| crystal | system | method | remark | orders of magnitude by which uptake on Mo(110) is faster than on Ta2O5 at 150 °C | orders of magnitude by which uptake on Mo(110) is faster than on Ta2O5 at 250 °C | orders of magnitude by which uptake on Mo(110) is faster than on Ta2O5 at 350 °C |
|---|---|---|---|---|---|---|
| bare Mo(110) versus amorphous Ta2O5 with 4.7 OH per nm² | initial uptake of bis(tert-butylimido)bis(dimethylamido)molybdenum with no inhibitor, precursor at 10 Pa | transition-state theory on rev-vdW-DF2//r2SCAN+rVV10 (no better than guessing on published processes) | this method missed its lab check on sticking probabilities; first steps on ideal surfaces, not a film's selectivity; one patch of a glass that a learned potential made; the slab has a lower form; this approach missed its lab check on selectivity; uptake on Mo(110) may be too high; uptake on Ta2O5 may be too high | 0.0 | 0.0 | 0.0 |